Computed values

formula	symmetry	system	functional	remark	result
a-Hf0.5Zr0.5O2/a-SiO2 stack	-	O atom (bonded to 1 H at 0.96 Å, 1 Si at 1.68 Å and 1 Hf at 2.24 Å; bonded to the added H; 1.6 Å into the amorphous SiO2 from the interface) at interstitial H (charge +1; 2.0 Å into the amorphous SiO2 from the interface) in a stack	HSE06 ΔSCF	atoms' shifts narrowly missed their lab check; one small model of the interface; not converged with the cell's size	O 1s core-level shift (CLS) referenced to the same atom in the defect-free cell 3.62 eV
RhSi	Pnma	point defect Os_Si, element-rich limits at μ_i = μ_i(pure element) or where a vacancy formation energy reaches zero, other compounds neglected	optB86b-vdW on r2SCAN geometries	not checked against measurements	Os impurity formation energy in the Rh-rich limit, referenced to bulk Os 2.71 eV; Os impurity formation energy in the Si-rich limit, referenced to bulk Os 4.28 eV
SiC	F-43m	H_i at the core of the undissociated screw dislocation, Burgers vector 1/2⟨110⟩, line along ⟨110⟩, core structure: glide set, reconstructed with a double period, one defect per 12.3 Å of line	HSE06 on r2SCAN geometries	the same calculation in r2SCAN missed its lab check in Si	E_b to the dislocation (q = +1, E_b > 0 attractive) 2.07 eV; E_b to the dislocation (q = -1, E_b > 0 attractive) 1.91 eV
CrF3(01-12) at its fivefold site	-	reaction Cr* + 3 F* + 2 HCl(g) → Cr vacancy + CrFCl2(g) + 2 HF(g) at a top Cr atom (originally bonded to 5 F), 1.27 nm² cell	RPBE//r2SCAN+rVV10	r2SCAN+rVV10 missed its lab check on which materials etch; includes a rearrangement of the surface	overall reaction energy per removed atom 2.92 eV
zircon-type HfSiO4	-	La_Hf-P_Si complex, charge +1, spin 1/2, about C2v symmetry, nucleus: P with 4 O at 1.53 to 1.54 Å, part of the defect, 5.31 Å from the atom with the most spin	DFT-HSE06	the isotropic part lacks core polarization	smallest-magnitude principal value of the ³¹P hyperfine tensor -0.09 MHz; ³¹P principal hyperfine coupling constant (intermediate in magnitude) 0.24 MHz; largest-magnitude principal value of the ³¹P hyperfine tensor -0.48 MHz
bare ZrO2(-111) in the monoclinic phase	-	reaction WF5* → WF4* + F* (further dissociation; following WF6 → WF5* + F*; the grafted W is bonded to two O of the surface), periodic surface cell, 1.33 nm²	r2SCAN+rVV10	not checked against measurements	net energy change on reaction, ΔE -0.08 eV; reaction energy for forming the product at the most favourable site found -0.76 eV
V_Si near the SiO2/Si(111) interface	-	4.9 Å deep on the Si side of interface 1, 4 Si bonds at the site	HISS	one site in one model; shallow levels aren't counted; a nearby site is lower; a lower state of another sort isn't counted	q(E_F = E_VBM), Si 1 e; thermodynamically stable charge state for E_F at the Si CBM -1 e
GaP	F-43m	H_i at the P-terminated core of the 30° Shockley partial, Burgers vector 1/6⟨112⟩, line along ⟨110⟩, glide plane (111), core structure: glide set, with its core atoms paired along the line, one defect per 15.4 Å of line	dielectric-dependent r2SCAN hybrid on r2SCAN geometries	the same calculation in r2SCAN missed its lab check in Si; includes the potential of a charged line, which depends on the cell	dislocation binding energy with the Fermi level at the middle of the band gap, positive if attractive, defect charge +1 in the bulk and -1 at the dislocation core 1.93 eV
bare Ir(111)	-	ordered monolayer of the phosphonic acid C18H39O3P (R-PO(OH)2 → RPO3* + H2, R = octadecyl), 5.24 molecules per nm², 1 per cell	optB88-vdW on rev-vdW-DF2 geometries	not checked against measurements; noisy by about 0.05 eV	WF of the uncoated surface 5.77 eV
In2O3 in the amorphous state	-	O atom (bonded to 4 In; 2.72 Å from the defect) at interstitial H (charge -1; as a hydroxyl; nearest metals In at 2.4 Å, In at 2.6 Å, In at 2.6 Å, In at 2.9 Å and In at 2.9 Å)	HSE06 on r2SCAN geometries	such values missed their lab check; a learned potential made the glass; it may ionize in a larger cell; metals trap two of the electrons, and in HSE06 such forms are almost never as stable as charge +1; includes a lasting rearrangement of the glass	¹⁷O C_Q 2.89 MHz
α-cristobalite SiO2(101) at a hydroxyl coverage of 4.9 nm⁻² (one OH per silanol Si)	-	reaction Zr-O-H* + InMe3 → Zr-O-InMe2* + CH4 (next cycle's ligand exchange; following O-H* + ZrCl4 → O-ZrCl3* + HCl and then O-ZrCl3* + H2O → O-ZrCl2(OH)* + HCl and then O-ZrCl2(OH)* + H2O → O-ZrCl(OH)2* + HCl and then O-ZrCl(OH)2* + H2O → O-Zr(OH)3* + HCl; the grafted Zr is bonded to one O and one OH of the surface), slab area 1.63 nm² per cell	transition-state theory on rev-vdW-DF2//r2SCAN+rVV10	r2SCAN+rVV10 missed its lab check on barriers	log_10 r for barrier crossing from the gas phase (r in s⁻¹ per unoccupied site, p = 1 Torr, T = 100 °C) 2.9; log_10 r for barrier crossing from the gas phase (r in s⁻¹ per unoccupied site, p = 1 Torr, T = 200 °C) 2.1; log_10 r for barrier crossing from the gas phase (r in s⁻¹ per unoccupied site, p = 1 Torr, T = 300 °C) 1.6; log_10 r for barrier crossing from the gas phase (r in s⁻¹ per unoccupied site, p = 1 Torr, T = 400 °C) 1.2; log10 k for the surface reaction of the adsorbed reactant (k in s⁻¹, 100 °C) 5.9; log10 k for the surface reaction of the adsorbed reactant (k in s⁻¹, 200 °C) 7.0
ScF3(100) at its fivefold site	-	ligand transfer F* + HI → I* + HF, which hands I to a top Sc atom (originally bonded to 5 F), 1.62 nm^2 surface supercell	r2SCAN+rVV10	the saddle covers only a later part of the step; the saddle may be that of another motion	ZPVE correction to the energy barrier measured from the first point of the pathway 0.05 eV; zero-point contribution to the energy of the transition state above the separated reactants 0.11 eV